Simulation summary

Task: estimate the LCBOP (force field) result for a neutral C vacancy (V_C) (site 2 of 2) in C (R-3m) (pure-element reservoirs, 36-atom supercell) (remark: doubtful: it includes the strain energy of another functional's geometry).
Answer: formation energy 7.90 eV